LAK on r2SCAN geometries gives an H atom (neighbours Ga at 1.62 Å (which has 3 O), Ga at 1.88 Å (4 O); nearest O at 2.54 and 2.65 Å) at an O vacancy holding one H (charge 0; as H on metal; the missing O was bonded to 3 Ga and 1 Zn; nearest metals Ga at 1.7 Å, Ga at 1.9 Å, Ga at 2.5 Å, Zn at 2.7 Å and Ga at 3.6 Å) in In-Ga-Zn oxide (amorphous, 1:4:1 metal atomic ratio) (remark: a learned potential made the glass; it may ionize in a larger cell; this form is never the stable one in HSE06) a l = 0 component of the spin population in the atom's PAW augmentation sphere of 0.002 electrons.
LAK on r2SCAN geometries predicts that a Ga atom (neighbours O at 1.85, 1.92 and 1.94 Å; nearest metal Ga at 2.99 Å; 3.69 Å from the defect) with the most spin in its sphere at an O vacancy holding one H (charge 0; as H on metal; the missing O was bonded to 1 In and 2 Ga; nearest metals Ga at 1.8 Å, Ga at 2.2 Å, In at 2.4 Å, In at 3.2 Å and In at 3.7 Å) in amorphous InGaZnO$_4$ quenched at 3 K/ps (remark: a learned potential made the glass; it may ionize in a larger cell; this form is never the stable one in HSE06) has a l = 0 component of the spin population in the atom's PAW augmentation sphere of 0.205 electrons, a p spin population ρ$_p$ inside the atom's PAW sphere of 0.105 electrons and a d-orbital spin population in the atom's PAW sphere of -0.002 electrons.